Simulation summary

| formula | system | method | remark | binding energy of the reactant to the surface (negative if bound) [eV] | product energy minus the sum of the isolated reactant energies [eV] |
|---|---|---|---|---|---|
| H-Si(100) surface (2×1, 1 H on each dimer atom) | etch step (*Si)2(*SiH)Si(NH2) + H2O(g) → (*Si)2Si(NH2)(OH) + *SiH2 (H2O breaking the Si-Si dimer bond), simulation cell of 1.18 nm² | HSE06-D3(BJ)//r²SCAN+rVV10 with a ωB97M-V cluster correction | not checked against measurements | -0.30 | -1.12 |